Task: estimate the RPBE at r²SCAN's lattice result for the (Li_Ga + Mg_Ga) complex in GaN (charge state -1, C1 symmetry, close to Cs).
Answer: average Li–N bond length over 2 bonds to the defect Li 1.973 Å